DFT results

Calculations on the etch step (*Si)2(*SiH)CH + H(g) → (*Si)2CH2 + *SiH• (H• breaking the C-Si dimer bond, from the C side; C in place of the reacting Si atom) on dimerized Si(100)-(2×1) with one terminal Si-H bond per dimer atom (in-plane cell area of 1.18 nm²) with r2SCAN+rVV10 (remark: not checked against measurements) yield a reaction energy (from the separated reactants to the product) of -2.08 eV.
Calculations on oxygen vacancy (V_O) in the vicinity of the Al2O3/GaN(0001) interface (amorphous Al2O3 on GaN(000-1) (N face), interface no. 2, 3.8 Å from the interface into the Al2O3, site with 4 Al nearest neighbours) with DFT (r2SCAN) (remark: one site in one model; one charge is only metastable; the glass itself may hold the carrier; the same calculation in HSE06 missed its lab check) yield a transition level above valence band of GaN (+1/0) of 2.60 eV.
Calculations on a vacancy of Pd in free-standing monolayer PdSe2 (pentagonal) with hybrid DFT (HSE06) yield a most stable charge with Fermi level in mid gap of 0.00 e, a highest stable charge of 0.00 e and a lowest stable charge of -1 e.
Calculations on substitutional tungsten on the aluminum site in wurtzite aluminum nitride (q = +3) with PBEsol (partly with r2SCAN force constants) + T-matrix (remark: not checked against measurements; the defect's scattering is probably a little low; a weak resonance can come from the cell's size) yield a resonant phonon-scattering frequency of 3.2 THz.
Calculations on SiF3N(CH3)2(ads) → N(CH3)2(ads) + SiF3(ads) on Si-terminated t-WSi2(112) with harmonic transition-state theory on RPBE//rev-vdW-DF2 yield a log10 of the backward rate constant in s⁻¹ (300 °C, per site at unit coverages) of -5.9 and a log10 of the reaction probability per collision from the gas (300 °C) of -15.2.
Calculations on the fourth transition state in the aqueous cleavage of the Ge-O bond of Ge(OH)2F-OGe(OH)3 (a cluster model of GeO2) by water (3 further explicit waters, in pure water, associative path; at this point: Ge-O breaks) with ωB97M-V/SMD//B3LYP-D4 yield a Ge-O Wiberg bond order (bond to the leaving group) of 0.09, an intrinsic atomic orbital charge on the central Ge of 1.83 e and an intrinsic atomic orbital charge on the leaving O of -0.85 e.
With DFT (LDA), we obtain for Zn and Ge co-doped wurtzite AlN (4.17% and 4.17% of cation sites, respectively) (fully relaxed Al44Zn2Ge2N48 supercell, one special quasi-random structure) (remark: not checked against measurements) a lattice constant a of 3.093 Å and a lattice constant c of 4.965 Å.
With r2SCAN with semicore states, we obtain for a Zn atom (bonded to 4 O at 1.86 to 2.10 Å) in amorphous 5:1:3 indium-gallium-zinc oxide (melt-quench model no. 4, without defects) (remark: such values missed their lab check; a learned potential made the glass) a quadrupole coupling C_Q of ⁶⁷Zn of -28.5 MHz.
With DFT (r2SCAN), we obtain for the 11 O atoms (those within 4 Å of the defect) at an O vacancy (charge 0; the missing O was bonded to 2 Ga and 1 Zn; nearest metals Ga at 1.4 Å, Ga at 1.6 Å, Zn at 2.2 Å, Ga at 3.3 Å and In at 3.3 Å) in reduced-density amorphous InGaZnO4 (ρ = 5.24 g cm⁻³) (remark: not checked against measurements; a learned potential made the glass) a mean initial-state O 1s binding-energy shift (relative to the same atoms without the defect) of 0.03 eV.
Calculations on Hf0.5Zr0.5O2 (polar orthorhombic Pca2₁) doped with Ca on 3.12% of the cation sublattice and charge-balanced by vacancies on 1.56% of O sites (in-plane cell vectors of the polar phase's (111) plane scaled by +3% biaxial strain, own orientation of lowest energy, one special quasi-random Zr16Hf15CaO63 cell) with DFT (PBEsol) (remark: not checked against measurements) yield an energy relative to the polar Pca21 film of 0.0 meV per formula unit.
With hybrid DFT (HSE06), we obtain for HfO2 (polar orthorhombic Pca2₁) doped with In on 12.5% of the cation sublattice and charge-balanced by vacancies on 3.12% of O sites (stress-free, one Hf28In4O62 SQS, monodomain, 1 = long axis, 3 = polarization direction with fluorite as the nonpolar reference) (remark: not checked against measurements) a piezoelectric constant d33 of -1.6 pm/V, a piezoelectric constant d31 of -4.4 pm/V, a piezoelectric constant d32 of -1.0 pm/V, a piezoelectric constant d15 of -3.1 pm/V, a piezoelectric constant d24 of 6.3 pm/V and a piezoelectric constant d33,f of a clamped film (along c) of -3.03 pm/V.
Calculations on the cyclo[CH2CH2CH2CHCH] ring adsorbed on Si-terminated PtSi(011) (b < a < c setting) with detailed balance with unit sticking on optB88-vdW//rev-vdW-DF2 (remark: the same calculation in rev-vdW-DF2 missed its lab check on binding energies) yield a log10 of the desorption rate constant in s⁻¹ (200 °C) of -0.8, a log10 of the desorption rate constant in s⁻¹ (300 °C) of 2.5 and a log10 of the desorption rate constant in s⁻¹ (400 °C) of 4.8.
With DFT (PBEsol), we obtain for monoclinic (P21/c) HfO2 with Y on 6.25% of the cation sites and F on 3.12% of the anion sites (stress-free, one quasi-random Hf30Y2O62F2 cell) a mean static permittivity (at fixed strain) of 17.9, a lowest principal static permittivity (at fixed strain) of 14.9, a middle principal static permittivity (at fixed strain) of 18.6 and a highest principal static permittivity (at fixed strain) of 20.2.
Calculations on intact adsorbed SiMe3(NMe2) on Ir(111)-(2×2)-O (θ = 1/4, fcc sites) (θ = 0.98 nm⁻²) with r2SCAN on r2SCAN+rVV10 geometries (remark: at best metastable, as a reacted form is lower) yield a work function with the adsorbate of 4.35 eV.
Calculations on the aqueous ligand substitution [WO2(OH)2(H2O)2] + H2O2 → [WO(O2)(OH)2(H2O)2] + H2O (ligand, in any protonation state: peroxide) with ωB97M-V/C-PCM//B3LYP-D4 with no outer waters (remark: not checked against measurements, and ωB97M-V/SMD's mean absolute error on binding constants is 8.1 log units) yield a log10 of the equilibrium constant at 25 °C of 4.2.
With DFT (LDA), we obtain for Ca and Zr co-doped wurtzite GaN (12.5% and 12.5% of cation sites, respectively) (fully relaxed Ga36Ca6Zr6N48 supercell, one special quasi-random structure) (remark: not checked against measurements) a longitudinal sound speed along c at open circuit of 6.82 km/s.
With rev-vdW-DF2//r2SCAN+rVV10, we obtain for AlMe2Cl adsorbed on chlorinated rutile TiO2(110), with 2.6 terminal Cl and 2.6 bridging Cl per nm² (not dissociated, surface concentration 0.87E14 cm-2) (remark: not checked against measurements; depends on the slab's thickness; at best metastable, as a reacted form is lower in r2SCAN+rVV10) an adsorption energy (against half a free [AlMe2Cl]2 molecule) of -0.81 eV.
Calculations on Ru migration by the vacancy mechanism in TaN [P-6m2] (on N's site, paired with a vacancy of N) with optB86b-vdW on r2SCAN geometries (remark: not checked against measurements; may not be converged with the cell's size) yield a solute-vacancy binding energy (positive if they attract) of 2.25 eV.
Calculations on one Ar atom in a-SiOₓ (x = 1.75, Si40O70 model) (most stable site in a single supercell, center 3.25 Å from the nearest unperturbed host atom, shortest guest–host distance d(Ar–O) = 3.28 Å) with r2SCAN on r2SCAN+rVV10 geometries (remark: not checked against measurements; the glass is a bond-switching model) yield a solution energy (from the free gas, negative if bound) of -0.07 eV.
Calculations on the dissociative (e,2e) reaction of gas-phase HI leading to H⁺ and atomic I with PBE0-D3(BJ)//ωB97X-D3(BJ) (remark: not checked against measurements) yield a thermochemical threshold energy at 0 K of 16.57 eV.
Calculations on MoF2(NH2)(g) dissociating to MoF2(g) and NH2(g) with r2SCAN-D4//ωB97X-D3(BJ) (remark: not checked against measurements) yield a bond dissociation energy at 0 K of 3.66 eV.
Calculations on rock salt-type GaN:In (41.7% of cations) (fully relaxed Ga28In20N48 supercell, one special quasi-random structure) with DFT (LDA) (remark: not checked against measurements) yield a lattice constant a of 4.436 Å.
With scalar-relativistic ωB97M-V, we obtain for a pair of neutral Ga and Sr atoms in vacuum (lowest state identified, spin-unrestricted SCF) (remark: unlike r2SCAN's) a net number of unpaired spins (0.8 Å apart) of 1.
Calculations on the metal atom (of those within 4 Å) whose 1s level changes most at interstitial H (charge +1) in indium zinc oxide (amorphous, 5 In per 1 Zn) with LAK on r2SCAN geometries (remark: such values missed their lab check, which had only other elements; a learned potential made the glass) yield a size of the quadrupole coupling C_Q of ¹¹⁵In (mean over 5 sites where that is In) of 235 MHz, a size of the quadrupole coupling C_Q of ¹¹⁵In (lowest of 5 sites where that is In) of 132 MHz, a size of the quadrupole coupling C_Q of ¹¹⁵In (highest of 5 sites where that is In) of 311 MHz and a scatter (1σ) of the size of the quadrupole coupling C_Q of ¹¹⁵In (over 5 sites where that is In) of 73 MHz.